Within r²SCAN+rVV10//rev-vdW-DF2, the SiH2I2* → SiHI2* + H* step on IrSi(011) with Si termination, axes b < a < c, and 8.9 Cl per nm² preadsorbed (supercell area of 1.57 nm²) (remark: the same calculation in rev-vdW-DF2 missed its lab check on clean surfaces' barriers; only an estimate, as no saddle converged; it binds differently on the clean surface) is found to have a difference in gas-referenced transition-state energy between the covered and clean surfaces (covered − clean) of 1.43 eV.

An In atom (bonded to 6 O; 3.74 Å from the defect) at an O vacancy with one H 6.8 Å away (charge +1; as H on metal; the missing O was bonded to 2 In, 1 Ga and 1 Zn; the metals nearest to the vacant site are Zn at 1.9 Å, In at 1.9 Å, Ga at 2.3 Å, In at 2.5 Å and In at 3.4 Å) in In-Ga-Zn oxide (amorphous, 3:2:1 metal atomic ratio) was studied in LAK on r²SCAN geometries (remark: such values missed their lab check, which had only other elements; a learned potential made the glass; includes a lasting rearrangement of the glass), where its ¹¹⁵In quadrupolar coupling constant C_Q equals 208 MHz.

Within RPBE on r²SCAN geometries, an added Re atom in a-Ta40W35Si25 (atom relaxed after insertion at the largest voids, unweighted mean over sites) (remark: not checked against measurements; a learned potential made the glass; the glass settled further at some sites) is found to have an incorporation energy with respect to bulk Re of 0.78 eV.

The Al–H complex (Al_Mg–H_i) in B1 MgO (charge +1, spin 1/2, about Cs symmetry, nucleus: Mg with 1 H at 1.91 Å and 6 O at 2.08 to 2.18 Å, 1.91 Å from the atom with the most spin) was studied in r²SCAN on HSE06 geometries (remark: this charge is never the stable one; the isotropic part lacks core polarization), where its isotropic HFCC of magnesium-25 equals 2.92 MHz and its anisotropic ²⁵Mg hyperfine coupling constant b (A∥ = a + 2b) equals -0.44 MHz.

the W(111)/w-Al0.86B0.14N(0001)/W(111) capacitor in short circuit (single-domain ordered alloy film of 8 cation planes, less abundant cation in zigzag chains, atomically sharp contacts to bcc tungsten strained to the film) was studied in TASK on r²SCAN+rVV10 geometries (remark: the same calculation in r2SCAN+rVV10 missed its lab check; includes any change in the interface's bonding), where its change in electron barrier height on polarisation reversal (pointing away from the electrode minus towards it) equals 0.83 eV.

Within r²SCAN+rVV10 on rescaled rev-vdW-DF2 geometries, Mo in place of one Si atom 0.7 Å below the Si/Ti-terminated TiSi(210) surface (axes b < c < a) (remark: the same calculation in rev-vdW-DF2 missed its lab check on pure metals) is found to have an energy to replace one silicon atom with molybdenum using the elemental solids as reservoirs of 2.76 eV and a segregation energy ΔE_seg referenced to a like site 5.0 Å beneath the surface (negative values favour this site) of -0.24 eV.

perovskite CaTiO3 with 1 Mg and 1 W both substituting for Ti per 8 formula units (lowest-energy configuration found, zero stress, space group P1, pseudocubic axes with a ≤ b ≤ c) was studied in DFT-PBEsol (remark: not checked against measurements; includes local shifts around the defects), where its mean Ti polar displacement along the a axis equals 0.027 Å, its mean polar displacement Δ_Ti along b equals 0.002 Å and its average polar displacement of Ti along c equals 0.033 Å.

a 4-atom Co cluster on α-cristobalite SiO2(101) with 4.9 single silanols per nm² (lowest form found, unreacted with the surface) was studied in r²SCAN+rVV10 (remark: this method missed its lab check; rests on an intact structure that is metastable against reacting with the surface; the reference is hcp Co, though this method puts fcc lower), where its E/atom above the bulk metal equals 2.65 eV.

Within r²SCAN+rVV10, an F atom (in BF2; bonded to B, and to Hf of the surface) of reacted BF3 (split into BF2 (on Hf and O) and F (on Hf)) on clean m-HfO2(001) (areal coverage of 0.95 per square nanometer) (remark: the surface is metastable, as it has a lower form; other products may be lower) is found to have a fluorine–boron bond length of 1.55 Å, an adsorbate–surface F–Hf bond length of 2.12 Å and a vertical position with respect to the top non-H surface atom prior to adsorption of 0.5 Å.

Within DFT-PBEsol, perovskite SrHfO3 with 1 La and 1 Na both substituting for Sr per 8 formula units (cell relaxed to zero stress, most favorable configuration found, in space group Pm) (remark: not checked against measurements) is found to have a lowest Γ-point optical phonon frequency (40-atom cell, no LO-TO splitting) of 65 cm^-1 and a max. optical phonon freq. at Γ (40-atom cell, no NAC) of 808 cm^-1.

A surface Ga atom (bonded to 3 O, and to F of the adsorbate; 0.2 Å below the adsorbate-free surface's top heavy atom; one of 2 alike) beside reacted MoF6 (split into F4Mo (on Ga and O) and 2 × F (on Ga)) on bare (010) β-Ga2O3 (areal coverage of 0.73 per square nanometer) was studied in r²SCAN ΔSCF on r²SCAN+rVV10 geometries (remark: its lab check passed, but had no case like this; the surface is metastable, as it has a lower form; its calibration, in a metal, may not carry over; other products may be lower), where its Ga 2p3/2 binding energy (referenced to the vacuum level of the adsorbate-free surface, calibrated to one measured line) equals 1123.36 eV.

Within PBE0-D3(BJ)/SMD//B3LYP-D4 with no outer waters and a literature proton hydration energy, [Pt(NH3)3(H2O)]²⁺(aq) ⇌ [Pt(NH3)3(OH)]⁺(aq) + H⁺(aq) (remark: the same calculation in ωB97M-V/SMD missed its lab check; the method's mean absolute error on like measurements is 4.1 log units) is found to have a dissociation constant (pKa, 25 °C) of 5.3.

Within harmonic transition-state theory on rev-vdW-DF2, the reaction chd* → cyclo[CH2CHCHCHCHCH]* + H* on Mo(110) precovered with 2.3 (EtCp) per nm² (1.75 nm² cell, chd: 1,3-cyclohexadiene) (remark: this method missed its lab check on clean surfaces' barriers; may be too fast, as any rise to the separated fragments isn't counted) is found to have a decadic logarithm of the forward rate coefficient in s⁻¹ at 200 °C of 12.4, a decadic logarithm of the forward rate coefficient in s⁻¹ at 300 °C of 12.6 and a decadic logarithm of the forward rate coefficient in s⁻¹ at 400 °C of 12.7.

Bi on Al's site in Ni2Al3 (space group P-3m1) (the lowest of the inequivalent sites) was studied in optB86b-vdW on r²SCAN geometries (remark: not checked against measurements), where its defect formation energy of dissolved Bi, chemical potentials fixed by bulk Bi and bulk Al equals 1.95 eV.

Within HSE06 on r²SCAN geometries, a Ga atom (bonded to 5 O at 1.90 to 1.98 Å) in amorphous oxide of In and Ga in the atomic ratio 1:5 (quenched structure 6, no defects) (remark: such values missed their lab check; a learned potential made the glass) is found to have a ⁷¹Ga quadrupole coupling constant (C_Q) of 13.5 MHz.

the aqueous cleavage of the In-O bond of In(OH)2(H2O)-OIn(OH)2(H2O) (a cluster model of In2O3) by acetic acid (3 further explicit waters, etchant at 1 mol/L, a path on which the metal first binds the new group) was studied in ωB97M-V/C-PCM//B3LYP-D4 (remark: this method missed its lab check; the metal has fewer neighbors than in many solids, so may react far more easily than its film; the metal may hold too few waters; ωB97M-V's barriers on metals are below measured ones; forms with a further bridge, which can be much lower, were left out), where its maximum Gibbs energy rise from the reactants or any minimum to a later transition state at 25 °C equals 40.0 kJ mol⁻¹ and its log10 of the Eyring rate constant per bond (s⁻¹) at 25 °C and 1 M etchant equals 5.8.